Calculated properties

r²SCAN gives Sn₃GeO₈ in Immm (-0.8% (001) biaxial strain) a lowest photon energy hν with α ≥ 10 μm⁻¹ of 4.189 eV, a reflectance at 589 nm of 11.63 %, a refractive index at 589 nm of 2.035, a k (589 nm) of 0.002, a refractive index at 193 nm of 2.320 and a k (193 nm) of 0.385.
LDA+SOC predicts that fcc Ar has a theoretical Eg of 8.04 eV. In experiments on it, the band gap is 14.15 eV (fcc).